## α-cristobalite SiO2(101) with 4.9 single silanols per nm², band of the bend of OH bonded to Si (mixed with the Si-O stretch of OH bonded to Si; motion of the slab's own bonds; the higher in wavenumber of 2 such; 4 modes per cell) at the reacting site before the step O-SiMe3* + WF6 → O-WF5* + SiMe3F (earlier: SiMe3(NMe2) binds at O-H and loses NMe2 as HNMe2), 1.6 nm² cell
GGA-PBEsol results
remark: such values missed their lab check in r2SCAN+rVV10
ω_harm (intensity-weighted mean): 989 cm-1

## uncovered InAs(110), band of the In-O stretch of O bonded to In and Mo (mixed with the skeletal bend at Mo bonded to As, Cl and two O; skeletal bend at In bonded to three As and O; one mode per cell) at the reacting site after the step MoO2Cl2 → MoO2Cl* + Cl*, 1.6 nm² surface cell
GGA-PBEsol results
remark: the product may have lower forms
harmonic vibrational frequency: 322 cm-1

## 2H-MoS2 (P63/mmc), Nb on Mo's site next to O on S's site, 2H polytype, at the measured lattice, charge -1, Cs symmetry, local vibrational mode: the 2nd highest of 4
HSE results
remark: may lie within the host's longitudinal optical band
harmonic frequency: 499 cm-1

## a-InGaZnO₄ surface at a coverage of 6.9 OH/nm², band of the O-H stretch of hydrogen-bonded OH bonded to Mo (one mode per cell) at the reacting site after the step O-MoO2Cl* + H2O → O-MoO2(OH)* + HCl (earlier: MoO2Cl2 binds at O-H and loses Cl as HCl), 1.2 nm² surface cell
rev-vdW-DF2 results
remark: such values missed their lab check in r2SCAN+rVV10; one small patch, and a learned potential made the glass; the product may have lower forms
harmonic vibrational frequency: 1870 cm-1

## a-Si₃N₄ surface model with NH₂ and NH terminations (areal densities of 4.3 and 4.3 nm⁻², respectively), band of the rock of NH2 bonded to Si (mixed with the Si-N stretch of NH2 bonded to Si; the lower in wavenumber of 2 such; 3 modes per cell) at the reacting site before the step N-H* + SiMe3(NMe2) → N-SiMe3* + HNMe2, 1.2 nm² surface cell
GGA-PBEsol results
remark: such values missed their lab check in r2SCAN+rVV10; one small patch, and a learned potential made the glass
ω_harm (intensity-weighted mean): 845 cm-1

## bare AlN(10-10), band of the C-H stretch of CH3 bonded to N (the 5th highest in wavenumber of 6 such; one mode per cell) at the reacting site after the step Hf(NMe2)4 → Hf(NMe2)3* + NMe2*, 0.9 nm² cell
GGA-PBEsol results
remark: the product may have lower forms
harmonic vibrational frequency: 2833 cm-1

## bare Rh(111), band of the symmetric Rh-C stretch of CH bonded to two C and Rh (mixed with the skeletal bend at CH bonded to two C and Rh; 2 modes per cell) at the reacting site after the step RuCp2 → Ru(C5H5)* + C5H5*, 1.0 nm² cell
r2SCAN+rVV10 results
remark: such values missed their lab check in r2SCAN+rVV10; the product may have lower forms
ω_harm (intensity-weighted mean): 370 cm-1
harmonic freq. (deuterated, H → D): 364 cm-1

## bare (110)-oriented Mo, band of the twist of CH2 bonded to C and two Mo (mixed with the twist of CH2 bonded to C and three Mo; rock of CH2 bonded to C and two Mo; one mode per cell) at the reacting site after the step Et* → CH2=CH2* + H* (earlier: Et is adsorbed alone), 1.1 nm² surface cell
r2SCAN+rVV10 results
remark: such values missed their lab check in r2SCAN+rVV10; the product may have lower forms
harmonic vibrational frequency: 1128 cm-1

## Si(100)-(2×1):H with one H bonded to each Si of every dimer, band of the skeletal bend at C bonded to two C and Si (mixed with the skeletal bend at CH bonded to two C; one mode per cell) at the reacting site after the step Si-H* + SiPh(OMe)3 → Si-SiPh(OMe)2* + MeOH, 1.2 nm² surface cell
r2SCAN+rVV10 results
remark: the product may have lower forms
harmonic vibrational frequency: 459 cm-1
harmonic freq. (deuterated, H → D): 422 cm-1

## Ru(0001), with a quarter layer of O in hcp hollows (2×2), band of the antisymmetric C-H stretch of CH3 bonded to C (2 modes per cell) at the reacting site after the step Pt(MeCp)Me3 → Pt(MeCp)Me2* + Me*, 1.0 nm² cell
rev-vdW-DF2 results
remark: such values missed their lab check in r2SCAN+rVV10; the product may have lower forms
ω_harm (intensity-weighted mean): 3018 cm-1

## wurtzite GaN (P63mc), Sc on Ga's site next to interstitial N, charge 0, C1 but nearly Cs symmetry, local vibrational mode: the highest of 3, mainly a stretch of N-N
HSE06 at r2SCAN's lattice results
harmonic frequency: 1345 cm-1

## hydroxylated α-Al2O3(0001), with 15.3 bridging OH per nm², band of the antisymmetric C-H stretch of CH3 bonded to Si (6 modes per cell) at the reacting site before the step O-SiMe3* + Al2Me6 → O-Al2Me5* + SiMe4 (earlier: SiMe3(NMe2) binds at O-H and loses NMe2 as HNMe2), 1.4 nm² cell
GGA-PBEsol results
remark: such values missed their lab check in r2SCAN+rVV10
ω_harm (intensity-weighted mean): 3024 cm-1

## 4H-SiC, vanadium incorporated on the Si sublattice neighboring Mg incorporated on the Si sublattice, 4H polytype, charge +1, Cs symmetry, local vibrational mode: the 2nd highest of 4, mostly of atoms other than the defect's Mg, in a phonon gap
r²SCAN results
remark: its lab check passed, but had no case like this
harmonic frequency: 665 cm-1
vibrational frequency in the harmonic approximation with magnesium-26 rather than magnesium-24 in the defect center: 663 cm-1

## zinc-blende ZnSe, Zn monovacancy neighboring Al incorporated on the Zn sublattice, charge -1, Cs symmetry, local vibrational mode: the highest of 3, mainly a stretch of Se-Al
RPBE at r2SCAN's lattice results
ω_harm (64-site cell, 1 k-point): 380 cm-1

## tetragonal HfSiO₄ (I4₁/amd), H interstitial defect neighboring La incorporated on the Hf sublattice, charge 0, C1 symmetry, local vibrational mode: the 2nd highest of 4, a bend or wag of H across its bond to O
PBEsol at r2SCAN's lattice results
ω_harm (96-site cell, 1 k-point): 1256 cm-1

## Si0.5Ge0.5(100)-(2×1), with one Cl on each dimer atom, band of the Si-Cl stretch of Cl bonded to Si (4 modes per cell), 1.2 nm² cell
GGA-PBEsol results
remark: one random arrangement of the alloy
ω_harm (intensity-weighted mean): 557 cm-1